BaZnCuSi (R3m) | DFT-r2SCAN | resistivity at 300 K 58.2 μΩ cm
SnSi3 (P-3m1) | M11 (remark: doubtful) | theoretical smallest direct gap 4.620 eV
GeSiC (P3m1) | DFT-PBEsol | volume 13.8 Å³ per atom
Hf4InC2Se (P-6m2) | DFT-r2SCAN | resistivity at 300 K 15.2 μΩ cm
In4GaP4As (I-4m2), at 2 GPa | DFT-r2SCAN | lowest optical phonon at the zone centre (negative if imaginary) 47.53 cm⁻¹
isoferroplatinum (FePt3), -0.8% isotropic strain within the (001) plane | DFT-HSE06 (remark: not the ground state) | theoretical band gap 0.00 eV
KTl2InF4 (Pm) | DFT-r2SCAN (remark: doubtful: the cell and its end members may not have kept one structure) | energy of mixing from KTl3F4 and KIn3F4 in the Pm structure -8.570 meV/atom
ordered In0.25Al0.75P (P3m1) | GLLB-SC | theoretical band gap 2.60 eV
NbTi3Ge2 (I4mm) | DFT-HSE06 | volume 16.1 Å³ per atom
Sc2HfRu2 (P-3m1) | PBEsol+SOC | density of states within about 0.2 eV of the Fermi level 0.654 states/eV per atom
Hf2Zr2Co4ZnCd (C2) | DFT-r2SCAN | mean distance from Zn to its 4 nearest neighbours 2.486 Å | mean distance from Cd to its 4 nearest neighbours 2.633 Å
CsRb2MgBr5 (Immm), +0.75% isotropic strain within the (100) plane | DFT-PBEsol | static dielectric constant 7.7